Simulation summary

[HSE06-D3(BJ)//r2SCAN+rVV10] fluorinated bixbyite In2O3(111), with 3.4 F per nm², reaction In* + 3 F* + Al(CH3)3(g) → In vacancy + InF2(CH3)(g) + AlF(CH3)2(g) at a top In atom (originally bonded to 3 O and 3 F), 1.78 nm² cell (remark: r2SCAN+rVV10 missed its lab check on which materials etch): overall reaction energy per atom removed = 4.42 eV
[HSE06 hybrid DFT] sapphire (Al₂O₃), Cl at an interstitial site (Clᵢ) (remark: a lower state may be missing; the guest may have taken a host atom's site; the host's gap may be too narrow; this method missed its lab check): transition level above valence band (+3/+1) = 1.76 eV, transition level below conduction band (+3/+1) = 6.35 eV, transition level above valence band (+1/-1) = 3.84 eV, transition level below conduction band (+1/-1) = 4.27 eV
[r2SCAN-D4//ωB97X-D3(BJ)] the gas-phase dissociative ionization e⁻ + Fe(C4H6)(CO)3 → Fe(C4H6)(CO)2 + CO⁺ + 2 e⁻, ligand: butadiene (remark: not checked against measurements; the double hybrid and the other functionals disagree; a ground state's spin is unsure): thermochemical threshold energy at 0 K = 16.04 eV
[rev-vdW-DF2] solid Zn(C12H27N2Si)(Et) (C12H27N2Si has SMILES CC(C)(C)[N-][Si](C)(C)CN1CCCCC1), P1̄ molecular crystal with 2 formula units in the primitive unit cell: mean Zn-N bond length = 2.064 Å, mean Zn-C bond length = 1.970 Å, shortest intermolecular H-H contact = 2.20 Å, shortest intermolecular C-H contact = 2.90 Å, shortest intermolecular C-C contact = 3.69 Å, shortest intermolecular Zn-C contact = 3.67 Å
[DD-r2SCAN] low quartz (SiO₂), Ir at an interstitial site (Irᵢ), most stable geometry for each charge state (remark: not checked against measurements): relaxation volume (charge 0) = 29.0 Å³
[B3LYP-D4/C-PCM with 12 explicit outer waters] [Ge(OH)(H₂O)₂]⁺(aq), three-coordinate pyramidal, singlet: mean bond length from Ge to hydroxide = 1.853 Å, mean bond length from Ge to water = 2.052 Å, mean number of hydrogen bonds donated to the outer waters = 5, mean number of hydrogen bonds accepted from the outer waters = 1.5
[transition-state theory on optB88-vdW//r2SCAN+rVV10] amorphous MoO₃ with 4.1 OH/nm² (model of the native oxide on Mo), tetrakis(dimethylamido)molybdenum adsorbed, A = 1.46 nm², P = 10 Pa (remark: not checked against measurements; one patch of a glass that a learned potential made): log10 of the equilibrium fractional coverage by the intact molecule, ignoring reactions (250 °C) = 0.0
[r2SCAN+rVV10] t-Hf₀.₂₅Zr₀.₇₅O₂:Ca (P42/nmc) with 3.12% Ca on the cation sublattice and 1.56% charge-compensating V_O on the O sublattice, zero external stress, random alloy modelled by one Zr₂₄Hf₇CaO₆₃ SQS: mean Bader charge of Ca = 1.58 e, mean Bader charge of Zr = 2.70 e, mean Bader charge of Hf = 2.73 e, mean Bader charge of O = -1.36 e
[optB88-vdW//r2SCAN+rVV10] bare W(110), reaction MoO2(acac)2 → C10H13MoO6* + H* (by C-H scission; MoO2(acac)2 = bis(acetylacetonato)dioxomolybdenum), 1.48 nm² cell (remark: not checked against measurements; other bonds change too): reaction energy (from the separated reactants to the adsorbed products) = -6.18 eV
[r2SCAN meta-GGA] Al [Fm3̄m], As on Al's site at the top of the slip by 1/6[11-2] on (111) (remark: not checked against measurements): segregation energy (on the site nearest the fault plane, negative if bound) = -0.168 eV, change in the fault energy per 1% of sites (estimated for a dilute random solution) = -9.7 mJ/m²
[optB86b-vdW on r2SCAN geometries] TiN [Fm3̄m], Zn atom occupying a Ti lattice site (ZnTi) (remark: not checked against measurements): solution energy (against bulk Zn and bulk Ti) = 4.16 eV
[harmonic transition-state theory on optB88-vdW//rev-vdW-DF2] the reaction Mo(NH2)(HF)F2* → Mo(NH2)F2* + HF* on Mo/N-terminated β-Mo2N(001) (remark: the same calculation in rev-vdW-DF2 missed its lab check on barriers): log10 of the forward rate constant in s⁻¹ (200 °C) = 11.0, log10 of the forward rate constant in s⁻¹ (300 °C) = 11.3, log10 of the forward rate constant in s⁻¹ (400 °C) = 11.5, log10 of the backward rate constant in s⁻¹ (300 °C, per site at unit coverages) = 10.1